Calculated properties

Q: What does r²SCAN give for Zn2GeSi2O8 (P-1)?
A: The cell length a is 2.944 Å, the length of lattice vector b is 6.473 Å and the cell parameter along the c axis is 7.759 Å.

Q: What does LDA give for a (110) slab of AgP3O8 (C2/m) (4.1 Å film)?
A: The E_vac − E_CBM is 3.87 eV.